GaAl2N2P [P3m1], -1.5% uniaxial strain along [11-20]
functional: HSE
electronic density of states near the Fermi level (within about 0.2 eV): 0.038 states/eV per atom

Ba4Si3O10 [I4/mmm]
functional: SOGGA
remark: doubtful
harmonic mean of the directional hole effective masses: 1.344 m_0

CrSr$_{2}$O$_{2}$Cl$_{2}$ [I4/mmm], at the lattice parameters of Sr$_{2}$CoO$_{2}$Cl$_{2}$
functional: PBEsol+DMFT
largest paramagnetic-state d-shell local moment at long times: 3.841 μ_B
largest instantaneous d-electron local moment: 3.905 μ_B

Zn2Al2Se3Te2 [P-3m1]
functional: rVV10
c$_{33}$: 58.50 GPa
c$_{44}$: 12.10 GPa
Poisson's ratio (Voigt–Reuss–Hill average): 0.292

β-beryllium monoxide, +1.5% uniaxial strain parallel to [100]
functional: r²SCAN
length of lattice vector c: 2.677 Å
crystal density: 2.899 g/cc
mean NN distance: 1.617 Å
shortest center-to-vertex distance in the Be coordination polyhedron: 1.617 Å
maximum first-shell bond length around beryllium: 1.680 Å
mean transverse normal strain: -0.369 %
observed: unstrained BeO (rutile, P42/mnm): density = 2.69 g/cm³ (high-temperature form, above about 2050 C); unstrained BeO (β, P42/mnm): a = 4.75, c = 2.74 Å (high-temperature phase, prepared at 2100 C, X-ray diffraction)

Al2Ir [Pmmm]
functional: r²SCAN
lowest ω$_{opt}$(Γ) (< 0 if imaginary): 73.00 1/cm

SnInCu$_{10}$ [C2/m], (010) biaxial strain, ε = -2.4%
functional: PET-MAD-S 1.6 (machine-learned potential)
volume per atom: 12.9 Å3/atom

ScCdCuS$_{3}$ [Cm]
functional: HSE
calculated band gap E$_{g}$: 2.54 eV

B$_{3}$N$_{2}$As [R32]
functional: rev-vdW-DF2
harmonic mean of the directional hole effective masses: 1.060 m_0
Voigt–Reuss–Hill shear modulus: 35.75 GPa
E$_{Hill}$: 88.47 GPa
c$_{11}$: 321.9 GPa
c$_{12}$: 46.80 GPa

alpha-V2O5 [Pmmn]
functional: GGA-PBEsol
remark: doubtful: two programs disagree under PBEsol
ε(0): 17.3
observed: static permittivity = 13.8

Rb3HCl2 [P-3m1]
functional: DSH
calculated minimum direct band gap: 7.089 eV

ordered CdSn$_{0.5}$Ge$_{0.5}$Br$_{4}$ [P-1]
functional: r2SCAN+rVV10
formation energy from the elements: -1.05 eV atom⁻¹